When monoclinic Pt2SSe2Te (No. 6) (-3.6% biaxial strain in (100), no Poisson relaxation) is calculated with PBE+D3(BJ), the electronic DOS in a window of about ±0.2 eV centered on the Fermi energy is 0.289 states/eV per atom, the strain energy per atom is 44.21 meV atom⁻¹ and the avg. in-plane stress (+ = tension) is -10.24 GPa. When La2IrSn4 (Amm2) is calculated with WC, the electronic DOS in a window of about ±0.2 eV centered on the Fermi energy is 0.567 states/eV per atom. We ran DFT (PBEsol) on tetragonal CdSnO2 (No. 129) (at a pressure of 6 GPa) and found that its electronic DOS in a window of about ±0.2 eV centered on the Fermi energy is 0.190 states/eV per atom. We ran DFT (PBE) on SiIn (I-4m2) and found that its electronic DOS in a window of about ±0.2 eV centered on the Fermi energy is 0.472 states/eV per atom and its average Fermi velocity is 10.34 10⁵ m/s.